alpha-aluminum oxide, Pd substituting for Al, charge -3, atom: Al with 6 O at 1.85 to 1.97 Å, 3.3 Å from the defect by r2SCAN meta-GGA => Bader charge of Al (ground state) 2.52 e, change in the Bader charge of Al (from the perfect crystal) 0.01 e